Calculated properties

According to WC, Ti3ZrBi2P2 [P-3m1] (P3m1 order with 4% unlike pairs) (remark: doubtful: it includes the strain energy of another functional's geometry) has an energy relative to the P3m1 order with 27% unlike pairs of 2.937 meV/atom.